Calculated properties

According to LAK on r2SCAN geometries, a Zn atom (bonded to 4 O; 3.74 Å from the defect) at an O vacancy holding one H (charge +1; as H on metal; the missing O was bonded to 1 In, 1 Ga and 1 Zn; nearest metals Ga at 1.8 Å, Zn at 2.1 Å, In at 2.4 Å, Zn at 3.0 Å and Ga at 3.5 Å) in amorphous InGaZnO4 (remark: such values missed their lab check; a learned potential made the glass; includes a lasting rearrangement of the glass) has a C_Q(⁶⁷Zn) of -16.4 MHz.
According to HSE06 on r2SCAN geometries, a Zn atom (bonded to 4 O; to 5 O without the defect; 2.92 Å from the defect) at interstitial H (charge -1; as H on metal; nearest metals Zn at 1.6 Å, Zn at 1.7 Å, Zn at 2.6 Å, Zn at 2.6 Å and Zn at 2.8 Å) in amorphous In-Zn mixed oxide with a molar In-to-Zn ratio of 1:3 (remark: such values missed their lab check; a learned potential made the glass; usually not the lowest form at this charge; includes a lasting rearrangement of the glass; the sign means little, as η is near 1) has a C_Q(⁶⁷Zn) of -25.1 MHz.
According to r2SCAN with semicore states, a Zn atom (bonded to 4 O at 1.93 to 2.00 Å) in amorphous In-Ga-Zn oxide (In:Ga:Zn = 2:1:3) (defect-free, quenched sample 2) (remark: such values missed their lab check; a learned potential made the glass) has a C_Q(⁶⁷Zn) of 25.4 MHz.
At the DFT (r2SCAN) level, a Zn atom (bonded to 4 O; 2.43 Å from the defect) at interstitial H (charge -1; as a hydroxyl; nearest metals Zn at 2.4 Å, Zn at 2.4 Å, In at 2.6 Å, In at 2.7 Å and In at 2.9 Å) in amorphous In-Ga-Zn oxide (In:Ga:Zn = 3:1:2) (remark: such values missed their lab check; a learned potential made the glass; the structure isn't a minimum in HSE06; it may ionize in a larger cell; metals trap two of the electrons, and in HSE06 such forms are almost never as stable as charge +1; includes a lasting rearrangement of the glass) shows a C_Q(⁶⁷Zn) of 27.1 MHz and an EFG asymmetry parameter η of 0.43.
According to HSE06 on r2SCAN geometries, a Zn atom (bonded to 4 O; 3.74 Å from the defect) at interstitial H (charge +1; as a hydroxyl; nearest metals In at 2.5 Å, In at 2.6 Å, Zn at 2.7 Å, In at 2.8 Å and Zn at 2.8 Å) in amorphous mixed oxide of indium, gallium and zinc in the atomic proportions 1:1:2 (remark: such values missed their lab check; a learned potential made the glass; the sign means little, as η is near 1) has a C_Q(⁶⁷Zn) of 19.0 MHz.
At the r2SCAN with semicore states level, a Zn atom (bonded to 5 O at 1.98 to 2.25 Å) in amorphous mixed oxide of indium, gallium and zinc in the atomic proportions 1:1:4 (defect-free, quenched sample 1) (remark: such values missed their lab check; a learned potential made the glass) shows a C_Q(⁶⁷Zn) of -13.4 MHz.
According to DFT (r2SCAN), a Zn atom (bonded to 4 O; to 5 O without the defect; 2.11 Å from the defect) at an O vacancy (charge 0; the missing O was bonded to 2 Ga and 1 Zn; nearest metals Ga at 1.5 Å, Ga at 1.6 Å, Zn at 2.1 Å, Zn at 3.4 Å and Ga at 3.5 Å) in amorphous In-Ga-Zn oxide (In:Ga:Zn = 1:2:1) (remark: such values missed their lab check; a learned potential made the glass) has a C_Q(⁶⁷Zn) of -25.3 MHz and an EFG asymmetry parameter η of 0.23.
According to HSE06 on r2SCAN geometries, a Zn atom (bonded to 4 O; 2.98 Å from the defect) at interstitial H (charge +1; as a hydroxyl; nearest metals Zn at 2.4 Å, Zn at 2.5 Å, Zn at 2.6 Å, Zn at 2.6 Å and Zn at 2.7 Å) in amorphous In-Zn mixed oxide with a molar In-to-Zn ratio of 1:5 (remark: such values missed their lab check; a learned potential made the glass; includes a lasting rearrangement of the glass) has a C_Q(⁶⁷Zn) of -14.7 MHz.
At the DFT (r2SCAN) level, a Zn atom (bonded to 4 O; 3.27 Å from the defect) at interstitial H (charge +1; as a hydroxyl; nearest metals Zn at 2.5 Å, Zn at 2.7 Å, In at 2.7 Å, Zn at 2.7 Å and Ga at 2.8 Å) in amorphous In-Ga-Zn oxide (In:Ga:Zn = 1:3:6) (remark: such values missed their lab check; a learned potential made the glass; includes a lasting rearrangement of the glass) shows a C_Q(⁶⁷Zn) of -17.0 MHz and an EFG asymmetry parameter η of 0.59.
At the HSE06 on r2SCAN geometries level, a Zn atom (bonded to 4 O; 3.46 Å from the defect) at interstitial H (charge -1; as H on metal; nearest metals Zn at 1.6 Å, In at 2.0 Å, Zn at 2.8 Å, Zn at 3.5 Å and Zn at 3.6 Å) in amorphous mixed oxide of indium, gallium and zinc in the atomic proportions 2:1:2 (remark: such values missed their lab check; a learned potential made the glass; usually not the lowest form at this charge) shows a C_Q(⁶⁷Zn) of 20.0 MHz.
At the LAK on r2SCAN geometries level, a Zn atom (bonded to 4 O at 1.95 to 2.10 Å) in amorphous mixed oxide of indium, gallium and zinc in the atomic proportions 5:1:6 (defect-free, quenched sample 2) (remark: such values missed their lab check; a learned potential made the glass) shows a C_Q(⁶⁷Zn) of -21.9 MHz.
According to DFT (r2SCAN), a Zn atom (bonded to 4 O and 1 H; to 4 O without the defect; 1.96 Å from the defect) at interstitial H (charge -1; as H on metal; nearest metals Ga at 1.6 Å, Zn at 2.0 Å, In at 2.7 Å, Zn at 3.0 Å and Zn at 3.3 Å) in amorphous mixed oxide of indium, gallium and zinc in the atomic proportions 4:2:3 (remark: such values missed their lab check; a learned potential made the glass; usually not the lowest form at this charge) has a C_Q(⁶⁷Zn) of -20.4 MHz and an EFG asymmetry parameter η of 0.41.
According to DFT (r2SCAN), a Zn atom (bonded to 4 O; 3.79 Å from the defect) at an O vacancy (charge 0; the missing O was bonded to 3 In and 1 Ga; nearest metals Ga at 1.6 Å, In at 1.8 Å, In at 2.4 Å, In at 2.7 Å and In at 3.4 Å) in amorphous mixed oxide of indium, gallium and zinc in the atomic proportions 3:1:1 (remark: such values missed their lab check; a learned potential made the glass) has a C_Q(⁶⁷Zn) of -30.9 MHz and an EFG asymmetry parameter η of 0.47.
According to DFT (r2SCAN), a Zn atom (bonded to 4 O; to 5 O without the defect; 2.26 Å from the defect) at an O vacancy holding two H (charge +2; as one H on metal and a hydroxyl; the missing O was bonded to 2 In and 1 Zn; nearest metals In at 2.0 Å, In at 2.1 Å, Zn at 2.3 Å, In at 3.2 Å and Zn at 3.3 Å) in amorphous In-Ga-Zn oxide (In:Ga:Zn = 5:1:3) (remark: such values missed their lab check; a learned potential made the glass) has a C_Q(⁶⁷Zn) of -27.2 MHz and an EFG asymmetry parameter η of 0.66.
According to LAK on r2SCAN geometries, a Zn atom (bonded to 4 O and 1 H; to 4 O without the defect; 1.86 Å from the defect) at interstitial H (charge -1; as H on metal; nearest metals In at 1.8 Å, Zn at 1.9 Å, Zn at 1.9 Å, Zn at 2.3 Å and Ga at 3.2 Å) in amorphous In-Ga-Zn oxide (In:Ga:Zn = 2:1:1) (remark: such values missed their lab check; a learned potential made the glass; usually not the lowest form at this charge) has a C_Q(⁶⁷Zn) of -14.3 MHz.
At the HSE06 on r2SCAN geometries level, a Zn atom (bonded to 4 O at 1.92 to 2.02 Å) in amorphous In-Zn mixed oxide with a molar In-to-Zn ratio of 1:2 (defect-free, quenched sample 1) (remark: such values missed their lab check; a learned potential made the glass) shows a C_Q(⁶⁷Zn) of 29.7 MHz.
At the DFT (r2SCAN) level, a Zn atom (bonded to 4 O; 2.31 Å from the defect) at interstitial H (charge +1; as a hydroxyl; nearest metals Zn at 2.2 Å, Zn at 2.3 Å, In at 2.4 Å, Zn at 2.8 Å and In at 2.9 Å) in amorphous In-Zn mixed oxide with a molar In-to-Zn ratio of 1:1 (remark: such values missed their lab check; a learned potential made the glass) shows a C_Q(⁶⁷Zn) of 21.8 MHz and an EFG asymmetry parameter η of 0.22.